{"compound": "otherwise H-terminated Si(110)", "system": "band of the umbrella of CH3 bonded to Si (one mode per cell) at the reacting site after the step SiH3CH3(g) → SiH2CH3* + H* (at two bonded surface atoms (bare Si and bare Si)), in-plane cell area of 1.3 nm²", "method": "r2SCAN+rVV10", "remark": "not checked against measurements; the product may have lower forms", "infrared intensity (per cell, field normal to the surface) [km/mol]": 3.2}
{"compound": "amorphous indium-zinc oxide (2:1 In:Zn)", "system": "O atom (of a hydroxyl; neighbours Zn at 2.05 Å (which has 4 O), In at 2.21 Å (5 O), In at 2.26 Å (4 O); H at 0.975 Å; 0.97 Å from the defect) at interstitial H (charge -1; as a hydroxyl; nearest metals Zn at 2.5 Å, Zn at 2.6 Å, Zn at 2.6 Å, In at 2.7 Å and In at 2.8 Å)", "method": "r2SCAN ΔSCF", "remark": "a learned potential made the glass; it may ionize in a larger cell; metals trap two of the electrons, and in HSE06 such forms are almost never as stable as charge +1; without the cell's charged background, about 0.2 eV higher per unit of positive charge", "core-level O 1s binding-energy shift (relative to its element's mean in the defect-free film) [eV]": 1.69}
{"compound": "clean α-Al2O3(0001) surface", "system": "N atom (in C8H24N4Ta; bonded to 2 C and Ta; one of 2 alike) of reacted Ta(NMe2)5 (split into C8H24N4Ta (on Al and O) and C2H6N (on Al)), adsorbed at an areal density of 0.73/nm²", "method": "HSE06 ΔSCF on r2SCAN+rVV10 geometries", "remark": "not checked against measurements; other products may be lower", "core-level N 1s binding-energy shift (relative to N bonded to 2 C and Ta in gaseous Ta(NMe2)5, a mean over 5 such atoms) [eV]": 0.98}
{"compound": "IrAl", "space_group": "Pm-3m", "system": "Nb migration by the vacancy mechanism, on Ir's site, paired with a vacancy of Ir", "method": "RPBE on r2SCAN geometries", "remark": "not checked against measurements", "solute-vacancy binding energy (positive if they attract) [eV]": -0.01}
{"compound": "gaseous RuH(hfac)(CO)2", "system": "name: dicarbonyl(hexafluoroacetylacetonato)hydridoruthenium", "method": "binary-encounter-Bethe (BEB) theory on Hartree-Fock orbitals with an ωB97M-V threshold", "remark": "not checked against measurements", "total electron-impact ionization cross section at 70 eV [Å²]": 23.0, "total electron-impact ionization cross section at 100 eV [Å²]": 24.4, "total electron-impact ionization cross section at 200 eV [Å²]": 21.9, "total electron-impact ionization cross section at 500 eV [Å²]": 14.2, "total electron-impact ionization cross section at 1000 eV [Å²]": 8.98}
{"compound": "the reaction Ru(C2H5)Cp(CO)* → Ru(C2H5)(CO)* + (Cp)* on Ru(10-15)", "method": "harmonic transition-state theory on optB88-vdW//rev-vdW-DF2", "remark": "the same calculation in rev-vdW-DF2 missed its lab check on barriers; an adsorbate's ring lies on the surface, and has nearly left its metal; the barrier may be too low, as DFT didn't follow the whole path; the barrier may be far too high, as the path may not begin at the reactant's lowest pose", "log10 of the forward rate constant in s⁻¹ (200 °C)": 8.4, "log10 of the forward rate constant in s⁻¹ (300 °C)": 9.2, "log10 of the forward rate constant in s⁻¹ (400 °C)": 9.7}
{"compound": "aqueous [Pb(HO2)3]⁻ ion", "system": "trigonal pyramidal, singlet, ligand bound by 3 O, protonated at O ×3; ligand, in any protonation state: peroxide", "method": "ωB97M-V/SMD//B3LYP-D4 with 12 explicit outer waters", "total intrinsic atomic orbital charge on the outer waters [e]": -0.48}
{"compound": "AA-stacked bilayer 1T-GeI2", "system": "anion positions in capital letters, lowest atomic plane first", "method": "rev-vdW-DF2 in Quantum ESPRESSO on VASP's geometries", "remark": "not checked against measurements", "electrostatic potential step (vacuum above minus below) [mV]": 0.0}
{"compound": "Ta substituting for Zr in amorphous Ni50Zr50", "system": "unweighted average over sites", "method": "DFT-r2SCAN", "remark": "not checked against measurements; a learned potential made the glass; only 1 site gave a value; sites were chosen for an easy hop of the host's atom", "binding energy to a neighbouring Zr vacancy (positive if they attract) [eV]": -0.13, "barrier to hop into a neighbouring Zr vacancy [eV]": 0.60}
{"compound": "the reaction MoCp2* + H* → Mo(Cp)* + CpH* on Mo/N-terminated β-Mo2N(001)", "method": "rev-vdW-DF2", "remark": "this method missed its lab check; an adsorbate's ring lies on the surface, and has nearly left its metal; a lower path, on which other bonds change too, may exist; only an estimate, as no saddle converged", "activation barrier from the separately adsorbed reactants [eV]": 2.27}
{"compound": "heavily Se-doped 4H-SiC (P6_3mc) with 2.78% substitution on the Si sublattice (1.3×10²¹ cm⁻³)", "system": "periodic supercell, dopant charge state q = 0, k site next to 4 C, undoped r2SCAN cell parameters, site point group 3m, SOC not included", "method": "LAK on r2SCAN geometries", "remark": "not checked against measurements; another form is close in energy, and other methods may prefer it; other states lie between the host-like edges", "computed gap between the doped cell's filled and empty bands (at the sampled k-points) [eV]": 0.202}
{"compound": "hexagonal Ta2AlC", "space_group": "P6_3/mmc, #194", "system": "F trapped at a vacancy of C, F with 3 Ta and 3 Al neighbors", "method": "DFT-r2SCAN", "remark": "rough, from a coarse k-mesh", "relaxation volume [Å³]": 3.1}